Simulation summary

1. Ga₄NiCo₂Y (R3̄m): DFT (PBEsol) density of states within about 0.2 eV of the Fermi energy 0.573 states/eV per atom, polycrystalline shear modulus in the Voigt-Reuss-Hill approximation 54.40 GPa, Hill-averaged Young's modulus 142.3 GPa, elastic modulus C11 245.7 GPa, elastic modulus C12 101.7 GPa, elastic modulus C13 70.09 GPa